{"formula": "m-hafnium oxide", "case": "Sn-on-Hf substitution neighboring a N-on-O substitution (SnHf–NO), charge +2, spin 1/2, on the O site with 3 Hf at a mean 2.08 Å, about C1 symmetry, nucleus: Sn with 6 O at 2.01 to 2.21 Å, part of the defect, 3.15 Å from the atom with the most spin", "xc": "r²SCAN on HSE06 geometries", "net unpaired spin inside the atomic Voronoi polyhedron [electrons]": 0.000}